an O vacancy near the interface of amorphous SiO2 on monolayer MoS2 (3.2 Å into the amorphous SiO2 from interface 2, at a site bonded to 2 Si) was studied in HISS (remark: one site in one model; one charge is only metastable; not converged with the cell's size; the same calculation in HSE06 missed its lab check), where its (+2/+1) charge transition level above the VBM of monolayer MoS2 equals -0.06 eV and its (+2/0) charge transition level above the VBM of monolayer MoS2 equals -0.51 eV.

Within r2SCAN+rVV10, an S vacancy decorated with 2 H atoms in the interfacial region of amorphous HfO2 on monolayer MoS2 (1.5 Å into the monolayer MoS2 from interface 1) (remark: one site in one model; the passivant doesn't stay bonded at the defect; its depth differs with its charge; a broken-symmetry spin state; the same calculation in HSE06 missed its lab check) is found to have a (+2/+1) charge transition level above the VBM of monolayer MoS2 of 1.11 eV.